First-principles data

Crystal	Space group	System	Functional	Remark	E_f [eV]
tungsten(IV) selenide (WSe2)	P6_3/mmc	neutral antisite Se on the W sublattice (Se_W), -1.2% biaxial (0001) strain, 24-atom supercell, W-rich conditions	MACE-MPA-0+D3(BJ) (machine-learned potential)	-	4.69
MgSn2SSe2	P-3m1	neutral Sn-on-S antisite, 24-atom cell, from the pure elements	SevenNet-0 (machine-learned potential)	-	1.31
FeCoB2	Pmn2_1	neutral Fe-site vacancy (V_Fe), 32-atom supercell, elemental reference states	PBEsol	-	1.85
Cd3HgZnSe5	Cm	neutral Zn vacancy, 40-atom cell, from the pure elements	PET-OMAD-S+D3(BJ) (machine-learned potential)	-	2.75
K2Sb4S7	C2/c	neutral S-site vacancy (V_S) (site 1 of 4), 26-atom supercell, elemental reference states	PET-OMat-S+D3(BJ) (machine-learned potential)	-	1.64
Ge2Si	C2/m	neutral antisite Ge on the Si sublattice (Ge_Si), +0.5% biaxial strain in the (001) plane (cubic {311}), 36-atom supercell, Ge-rich conditions	PBEsol	doubtful	0.05
ordered Ge0.5Si0.5O2	Cmmm	neutral Si-site vacancy (V_Si), 24-atom supercell, elemental reference states	MACE-MPA-0 (machine-learned potential)	-	13.44
Al3PAs2	P3m1	neutral Al-site vacancy (V_Al) (next to 3 As and 1 P), 24-atom supercell, elemental reference states	PBEsol	doubtful: it includes the strain energy of another functional's geometry	3.99
BP	I-4m2	neutral P-on-B antisite, under +1.6% of biaxial strain in the (001) plane, 32-atom cell, P-rich	PET-OMat-S+D3(BJ) (machine-learned potential)	-	1.38
In6Se5S	Cm	neutral Se-site vacancy (V_Se) (site 3 of 5), 36-atom supercell, elemental reference states	r2SCAN+D3(BJ)-ATM	doubtful: it includes the strain energy of another functional's geometry	2.58
In2GaAlN4	Pm	neutral antisite Ga on the Al sublattice (Ga_Al), 32-atom supercell, elemental reference states	PBE+D3(BJ)	doubtful: it includes the strain energy of another functional's geometry	1.63
In2GaAlO6	P-6m2	neutral Al-on-In antisite, 30-atom cell, from the pure elements	PBE	doubtful: it includes the strain energy of another functional's geometry	-3.56
NaBiAsBr	R3m	neutral Br-site vacancy (V_Br), 28-atom supercell, elemental reference states	SevenNet-0 (machine-learned potential)	doubtful: it includes the strain energy of another functional's geometry	1.96
Te2Se7	P1	neutral Te-site vacancy (V_Te) (site 1 of 2), 36-atom supercell, Te-rich conditions	PBE+D3	-	1.27
Y2TaNbO8	C2	neutral Y-site vacancy (V_Y) (site 2 of 2), 24-atom supercell, elemental reference states	SevenNet-l3i5 (machine-learned potential)	-	14.09
α-lithium metaaluminate	R-3m	neutral Al-site vacancy (V_Al), 64-atom supercell, elemental reference states	PBEsol	-	11.99
MgZn2O3	Cmc2_1	neutral Zn-site vacancy (V_Zn) (site 1 of 2), 24-atom supercell, elemental reference states	PBEsol	doubtful: it includes the strain energy of another functional's geometry	5.88
TlAuP2	R3m	neutral antisite P on the Tl sublattice (P_Tl), 28-atom supercell, elemental reference states	PET-MAD-S 1.6 (machine-learned potential)	-	-1.61
Ge3Si4	P1	neutral Si-site vacancy (V_Si) (site 2 of 8), 28-atom supercell, Si-rich conditions	vdW-DF-C09	doubtful: it includes the strain energy of another functional's geometry	2.40
Al2Cu	P-3m1	neutral Al vacancy, 27-atom cell, Cu-rich	PBEsol	doubtful	1.23
Hf2CoAuSn2	R3m	neutral Hf-site vacancy (V_Hf) (10-fold site), 24-atom supercell, elemental reference states	PBE	doubtful: it includes the strain energy of another functional's geometry	3.86
1T-hafnium disulphide	-	neutral Hf-site vacancy (V_Hf), -3% biaxial (0001) strain, 27-atom supercell, Hf-rich conditions	MACE-MPA-0+D3(BJ) (machine-learned potential)	doubtful: the cell, or its vacuum, may be too small for this result	7.21
PbCdTe2	R-3m	neutral antisite Pb on the Te sublattice (Pb_Te), 28-atom supercell, elemental reference states	LDA	-	1.42
Y3Au2	P4/mbm	neutral Y-site vacancy (V_Y) (14-fold site), 30-atom supercell, Au-rich conditions	PBEsol	-	0.44